HSE06//r2SCAN+rVV10 predicts that the reaction Br(g) → Br(surface) on initially bare Si0.5Ge0.5(100), with buckled dimers (p(2×2)), after adsorbing 8.2 Br per nm² (1.23 nm² slab cell) (remark: r2SCAN+rVV10 missed its lab check on metals; a rebuilt layer, which a real surface needn't reach; one random arrangement of the alloy) has an average reaction energy from zero to this coverage of -2.80 eV.

r2SCAN+rVV10 predicts that the reaction Cl(g) → Cl(surface) on clean TiN(100) surface after uptake of 8.4 Cl atoms/nm² (0.71 nm² slab cell) (remark: not checked against measurements) has an average reaction energy from zero to this coverage of -3.64 eV.

RPBE//r2SCAN+rVV10 gives the reaction 1/2 F2(g) → F(surface) on initially clean Si(100)-p(2×2) with buckled dimers after adsorption of 1.7 F atoms per nm² (1.18 nm² slab cell) (remark: r2SCAN+rVV10 missed its lab check on metals) an average reaction energy from zero to this coverage of -4.37 eV.

RPBE//r2SCAN+rVV10 gives the reaction 1/2 H2(g) → H(surface) on tungsten (110) surface, bare before adsorption, with 14.2 × 10¹⁴ H atoms/cm² adsorbed (0.85 nm² slab cell) (remark: r2SCAN+rVV10 missed its lab check) an average reaction energy from zero to this coverage of -0.58 eV and a ΔE_r averaged over the coverage interval starting at 10.6 nm⁻² and ending at this coverage of -0.51 eV.

rev-vdW-DF2//r2SCAN+rVV10 predicts that the reaction HCl(g) → HCl(surface, split or whole) on otherwise clean (10-10) surface of β-Si3N4 at an adsorbed HCl coverage of 3.0 nm⁻² (1.32 nm² slab cell) (remark: not checked against measurements; a rebuilt layer, which a real surface needn't reach) has an average reaction energy from zero to this coverage of -4.01 eV and a ΔE_r averaged over the coverage interval starting at 2.3 nm⁻² and ending at this coverage of -3.65 eV.

RPBE//r2SCAN+rVV10 gives the reaction HCl(g) → HCl(surface, split or whole) on hydroxylated wurtzite ZnO(0001) with 5.6 nm⁻² bridging OH, dosed to an adsorbed HCl coverage of 3.7 nm⁻² (1.08 nm² slab cell) (remark: not checked against measurements; a rebuilt layer, which a real surface needn't reach; the polar slab has an unscreened field) an average reaction energy from zero to this coverage of -1.56 eV and a ΔE_r averaged over the coverage interval starting at 1.9 nm⁻² and ending at this coverage of -1.33 eV.

HSE06//r2SCAN+rVV10 gives the reaction NH3(g) → N(surface) + 3/2 H2(g) on initially clean Ge(100)-p(2×2) with buckled dimers after adsorption of 1.6 N atoms per nm² (1.28 nm² slab cell) (remark: r2SCAN+rVV10 missed its lab check on metals; a rebuilt layer, which a real surface needn't reach) an average reaction energy from zero to this coverage of 1.54 eV.

RPBE//r2SCAN+rVV10 predicts that the reaction HBr(g) → HBr(surface, split or whole) on TiO2(110) (rutile, initially clean) + 3.5 HBr(ads) per nm² (1.15 nm² slab cell) (remark: not checked against measurements; sensitive to the slab's thickness) has an average reaction energy from zero to this coverage of -0.45 eV and a ΔE_r averaged over the coverage interval starting at 2.6 nm⁻² and ending at this coverage of -0.17 eV.

HSE06//r2SCAN+rVV10 predicts that the reaction OH(surface) + HCl(g) → Cl(surface) + H2O(g) on α-cristobalite SiO2(101) (4.9 single silanols nm⁻²) following replacement of 2.5 OH nm⁻² by Cl (1.63 nm² slab cell) (remark: not checked against measurements) has an average reaction energy from zero to this coverage of 0.18 eV and a ΔE_r averaged over the coverage interval starting at 1.2 nm⁻² and ending at this coverage of 0.18 eV.

(RPA+rSE)@PBEsol//r2SCAN+rVV10 predicts that the reaction O(surface) + H2S(g) → S(surface) + H2O(g) on clean monoclinic HfO2(-111) surface after O-to-S exchange at 1.5 sites per nm² (1.31 nm² slab cell) (remark: not checked against measurements; rSE may overbind here) has an average reaction energy from zero to this coverage of -0.12 eV.

rev-vdW-DF2//r2SCAN+rVV10 gives the reaction F(g) → F(surface) on aluminum (111) surface, bare before adsorption, with 29.0 × 10¹⁴ F atoms/cm² adsorbed (0.83 nm² slab cell) (remark: r2SCAN+rVV10 missed its lab check; a rebuilt layer, which a real surface needn't reach) an average reaction energy from zero to this coverage of -5.86 eV.

r2SCAN+rVV10 predicts that the reaction 1/2 Cl2(g) → Cl(surface) on silver (100) surface, bare before adsorption, with 9.0 × 10¹⁴ Cl atoms/cm² adsorbed (1.33 nm² slab cell) (remark: this method missed its lab check; a rebuilt layer, which a real surface needn't reach) has an average reaction energy from zero to this coverage of -1.76 eV and a ΔE_r averaged over the coverage interval starting at 6.0 nm⁻² and ending at this coverage of -1.02 eV.

r2SCAN+rVV10 predicts that the reaction HCl(g) → Cl(surface) + 1/2 H2(g) on copper (110) surface, bare before adsorption, with 1.4 × 10¹⁴ Cl atoms/cm² adsorbed (0.72 nm² slab cell) (remark: this method missed its lab check) has an average reaction energy from zero to this coverage of -1.58 eV.

r2SCAN+rVV10 gives the reaction O(surface) + Cl2(g) → 2 Cl(surface) + 1/2 O2(g) on initially bare RuO2(110), after replacing 3.4 O per nm² by 2 Cl each (1.18 nm² slab cell) (remark: not checked against measurements; its electronic state is in doubt) an average reaction energy from zero to this coverage of -1.64 eV.

(RPA+rSE)@PBEsol//r2SCAN+rVV10 predicts that the reaction HBr(g) → HBr(surface, split or whole) on pristine InP(110) after adsorption of 4.1 HBr/nm² (1.47 nm² slab cell) (remark: r2SCAN+rVV10 missed its lab check on metals) has an average reaction energy from zero to this coverage of -1.87 eV.

r2SCAN+rVV10 predicts that the reaction OH(surface) + HF(g) → F(surface) + H2O(g) on hydroxylated β-Ga2O3(010), with 5.8 terminal OH and 5.8 bridging OH per nm², after replacing 11.6 OH per nm² by F (1.37 nm² cell) (remark: not checked against measurements; a rebuilt layer, which a real surface needn't reach) has an average reaction energy from zero to this coverage of -0.14 eV and a ΔE_r averaged over the coverage interval starting at 8.7 nm⁻² and ending at this coverage of 0.26 eV.

HSE06//r2SCAN+rVV10 predicts that the reaction OH(surface) + HCl(g) → Cl(surface) + H2O(g) on GaN(0001) surface with 3/4 ML OH and 1/4 ML H2O atop Ga, after substitution of Cl for 5.7 OH per nm² (1.05 nm² slab cell) (remark: not checked against measurements; a rebuilt layer, which a real surface needn't reach; the polar slab has an unscreened field; the starting surface has a lower form) has an average reaction energy from zero to this coverage of -0.47 eV and a ΔE_r averaged over the coverage interval starting at 2.9 nm⁻² and ending at this coverage of -0.41 eV.

RPBE//r2SCAN+rVV10 predicts that the reaction NH2(surface) + 1/2 Br2(g) → Br(surface) + 1/2 N2(g) + H2(g) on AlN(0001) surface with 3/4 ML NH2 and 1/4 ML NH3 atop Al, after substitution of Br for 9.0 NH2 per nm² (1.00 nm² slab cell) (remark: not checked against measurements; a rebuilt layer, which a real surface needn't reach; the polar slab has an unscreened field) has an average reaction energy from zero to this coverage of -0.19 eV.

r2SCAN+rVV10 gives the reaction HBr(g) → Br(surface) + 1/2 H2(g) on molybdenum (110) surface, bare before adsorption, with 10.7 × 10¹⁴ Br atoms/cm² adsorbed (0.84 nm² slab cell) (remark: this method missed its lab check) an average reaction energy from zero to this coverage of -1.69 eV.

rev-vdW-DF2//r2SCAN+rVV10 predicts that the reaction OH(surface) + HF(g) → F(surface) + H2O(g) on bixbyite In2O3(111) with 3.4 bridging OH nm⁻², after F substitution of 3.4 OH nm⁻² (1.78 nm² slab cell) (remark: not checked against measurements) has an average reaction energy from zero to this coverage of -0.27 eV and a ΔE_r averaged over the coverage interval starting at 2.3 nm⁻² and ending at this coverage of -0.13 eV.

r2SCAN+rVV10 predicts that the reaction OH(surface) + HBr(g) → Br(surface) + H2O(g) on rearranged configuration of the OH-covered amorphous InGaZnO4 surface after exchange of 0.9 OH groups per nm² for Br (1.16 nm² slab cell) (remark: not checked against measurements; one patch of a glass that a learned potential made) has an average reaction energy from zero to this coverage of -1.08 eV.

rev-vdW-DF2//r2SCAN+rVV10 gives the reaction HF(g) → HF(surface, split or whole) on hydroxylated (111) face of MgO carrying 13.1 bridge-bonded OH groups per square nanometer, onto which 2.2 HF per square nanometer have been adsorbed (0.92 nm² slab cell) (remark: not checked against measurements; a rebuilt layer, which a real surface needn't reach) an average reaction energy from zero to this coverage of -1.46 eV and a ΔE_r averaged over the coverage interval starting at 1.1 nm⁻² and ending at this coverage of -1.44 eV.

r2SCAN+rVV10 predicts that the reaction HBr(g) → Br(surface) + 1/2 H2(g) on initially bare Ir(111), after adsorbing 3.9 Br per nm² (0.76 nm² cell) (remark: this method missed its lab check) has an average reaction energy from zero to this coverage of -1.50 eV.

rev-vdW-DF2//r2SCAN+rVV10 predicts that the reaction HF(g) → HF(surface, split or whole) on HF adsorbed at 2.1 nm⁻² on hydroxylated bixbyite Y2O3(111) bearing 3.1 bridge-bonded OH per nm² (1.94 nm² slab cell) (remark: not checked against measurements) has an average reaction energy from zero to this coverage of -2.16 eV and a ΔE_r averaged over the coverage interval starting at 1.0 nm⁻² and ending at this coverage of -2.17 eV.

r2SCAN+rVV10 predicts that the reaction 1/2 O2(g) → O(surface) on ruthenium (0001) surface, bare before adsorption, with 7.9 × 10¹⁴ O atoms/cm² adsorbed (0.76 nm² slab cell) (remark: this method missed its lab check) has an average reaction energy from zero to this coverage of -2.92 eV and a ΔE_r averaged over the coverage interval starting at 5.3 nm⁻² and ending at this coverage of -2.57 eV.

RPBE//r2SCAN+rVV10 predicts that the reaction HCl(g) → Cl(surface) + 1/2 H2(g) on monolayer MoS2, after adsorbing 11.5 Cl per nm² (1.40 nm² cell) (remark: not checked against measurements; a rebuilt layer, which a real surface needn't reach) has an average reaction energy from zero to this coverage of 1.23 eV.

rev-vdW-DF2//r2SCAN+rVV10 predicts that the reaction HF(g) → F(surface) + 1/2 H2(g) on initially bare CoSi2(111), ending in a Si-Co-Si trilayer, after adsorbing 8.2 F per nm² (1.10 nm² slab cell) (remark: not checked against measurements) has an average reaction energy from zero to this coverage of -1.40 eV.

HSE06//r2SCAN+rVV10 predicts that the reaction O(surface) + 1/2 S2(g) → S(surface) + 1/2 O2(g) on initially bare monoclinic ZrO2(-111), after replacing 3.0 O per nm² by S (1.33 nm² cell) (remark: not checked against measurements) has an average reaction energy from zero to this coverage of 1.44 eV.

r2SCAN+rVV10 gives the reaction Cl(g) → Cl(surface) on clean RuAl(110) surface after uptake of 12.0 Cl atoms/nm² (1.00 nm² slab cell) (remark: this method missed its lab check; a rebuilt layer, which a real surface needn't reach; r2SCAN+rVV10's magnetism here may be an artefact) an average reaction energy from zero to this coverage of -3.45 eV.

r2SCAN+rVV10 gives the reaction H(g) → H(surface) on initially unpassivated, dimerized diamond (100) in the symmetric (2×1) structure, after adsorbing 4.0 hydrogen atoms per nm² (1.01 nm² slab cell) (remark: this method missed its lab check on metals; r2SCAN+rVV10's magnetism here may be an artefact) an average reaction energy from zero to this coverage of -4.41 eV.